{"compound": "zinc-blende GaSb", "space_group": "F-43m", "system": "Si on Sb's site, charge -1", "method": "GGA-PBEsol", "silicon–gallium distance for the 4 closest gallium neighbors [Å]": 2.43}